First-principles data

Li2InAlSe4 (space group I-4) by PET-OMAD-S+D3(BJ) (machine-learned potential) → average volume per atom 23.2 Å³ per atom